compound, space group, method, surface energy σ [J/m²]
SrPt2 (100) surface, "Fd-3m, cubic", r²SCAN, 1.2
La3Sn (100) surface, "Pm-3m, cubic", r²SCAN, 0.8